Computed values

freestanding (001)-oriented ZrO2 thin film 6 cation layers thick, cut from the ferroelectric orthorhombic Pca2_1 phase, polar axis c, 1×2 cell, with 2 × (OH⁻ added on the positive face and H⁺ added on the negative face), doped with 1 Hf for Zr per 53 Å² cell, dopants in the outermost cation layer at the polarization's negative face by one-shot HSE06 on r2SCAN+rVV10 orbitals and geometries (remark: not checked against measurements; sensitive to the arrangement of H; the k-mesh can miss a band edge) -> ionisation energy (polarization's positive face) 7.55 eV, ionisation energy (polarization's negative face) 6.65 eV, electron affinity (polarization's positive face) 2.22 eV, electron affinity (polarization's negative face) 1.31 eV, theoretical band gap (counting any surface states) 5.34 eV
ZrO2, tetragonal, S.G. P42/nmc, cation sites 6.25% Ge and 6.25% Sn, stress-free, one quasi-random Zr28Ge2Sn2O64 cell by r2SCAN+rVV10 -> mean Bader charge of Ge 2.50 e, mean Bader charge of Zr 2.70 e, mean Bader charge of Sn 2.60 e, mean Bader charge of O -1.34 e
gas-phase dissociative electron attachment e⁻ + VCp(OH) → VCp⁻ + OH by CCSD(T)//ωB97X-D3(BJ) (remark: not checked against measurements; a ground state's spin is unsure) -> thermochemical threshold energy at 0 K 5.23 eV
gas-phase dissociation CrO2(OH)(OiPr) → CrO(OH)(OiPr) + O by ωB97M-V//ωB97X-D3(BJ) (remark: not checked against measurements; the double hybrid and the other functionals disagree) -> bond dissociation energy at 0 K 3.94 eV